r²SCAN with spin-orbit coupling run on orthorhombic NaGaPb2 [C2221, orthorhombic] finished: band gap by r2SCAN with spin-orbit coupling = 0.00 eV, topological band gap by r2SCAN = 0.00 eV
HSE06 run on triclinic KNaSb2S4 [P1, triclinic] finished: calculated band gap = 2.1 eV
PBEsol against the same mixture run on fluorite-type PtGa2 [Fm-3m], compare: mixture finished: energy in PBEsol above the mixture of its competing phases = -11 meV per atom
an optimally tuned hybrid (PBE-based) run on defect chalcopyrite ZnGa2Se4 [I-4] finished: tuned share of exact exchange at short range = 31.6 %, spread of the Wannier function that it's tuned on = 2.35 Å²
PBEsol run on L1₁-ordered PtCu finished: resistivity at 300 K = 3 μΩ cm
r2SCAN run on Re4Tc [R-3m], wavelength: 633, thickness: 10 finished: least plasma energy over polarisations = 5.21 eV, ratio of the second-greatest to the greatest of the three principal plasma energies = 1, reflectance at 633 nm = 67 %, plasmonic quality −ε1/ε2 at 633 nm = 0.39, lightness L* = 82, redness a* = 5
an independent-particle absorption spectrum (r²SCAN+rVV10, shifted to HSE06's gap) run on trigonal CaBe2As2 [P-3m1, trigonal] finished: electronic permittivity by independent particles = 8.89, spread of the onset of absorption between polarisations = 0.34 eV, calculated height of the onset of absorption above the band gap = 1.21 eV
r2SCAN run on monoclinic Rb2Te5 [C2/m, monoclinic] finished: electronic permittivity = 11.82
HSE06 run on orthorhombic PbLuCuS3 [Cmcm, orthorhombic] finished: calculated least direct gap = 2.62 eV, density = 7.09 g/cm³, energy above competing phases = -3 meV/atom [lab value: PbLuCuS3 (phase not stated): density = 7.124 g/cm³ (orthorhombic, calculated from X-ray cell)]
rev-vdW-DF2 run on orthorhombic SrCaCu2O4 [Amm2, orthorhombic] finished: density = 4.91 g/cm³, energy above competing phases = 44 meV/atom, states at Fermi level = 0.18 per eV per atom
r²SCAN+rVV10 run on monoclinic LiWO3(OH)·H2O [P21, monoclinic] finished: net magnetic moment = 0.0 μB per atom
PBEsol run on Zr3CTe [Cmcm] finished: net magnetic moment = 0.0 μB per atom
r²SCAN+rVV10 run on orthorhombic YSI [Pmmn, orthorhombic] finished: mean electron effective mass = 1.33 electron masses
r2SCAN run on NaCu5S3 [P6322] finished: volume = 16 Å³ per atom
HSE06 run on chalcopyrite copper indium sulfide finished: band gap by HSE06 = 1.20 eV [lab value: band gap = 1.5 eV (chalcopyrite, 298 K)]
r²SCAN+rVV10 run on tetragonal ZnIn2Te4 (zinc indium telluride) [I-4, tetragonal] finished: lowest optical vibration at Γ = 51 cm⁻¹, highest vibration at Γ, with the longitudinal shift = 194 cm⁻¹